Calculated properties

Crystal	Space group	Functional	Result
Co5GaAl2B2	P4/mbm	r²SCAN	Co 3d electron count per atom (filled states) 8.0; centre of gravity of the occupied Co 3d states with respect to the Fermi energy -2.27 eV; Ga 4s electron count per atom (filled states) 1.1; centre of gravity of the occupied Ga 4s states with respect to the Fermi energy -7.93 eV; Ga 4p electron count per atom (filled states) 2.5; centre of gravity of the occupied Ga 4p states with respect to the Fermi energy -4.42 eV
Ti3Ga2O	No. 213	r²SCAN	Ti 3d electron count per atom (filled states) 2.9; centre of gravity of the occupied Ti 3d states with respect to the Fermi energy -1.74 eV; Ga 4s electron count per atom (filled states) 1.0; centre of gravity of the occupied Ga 4s states with respect to the Fermi energy -7.68 eV; Ga 4p electron count per atom (filled states) 2.5; centre of gravity of the occupied Ga 4p states with respect to the Fermi energy -3.57 eV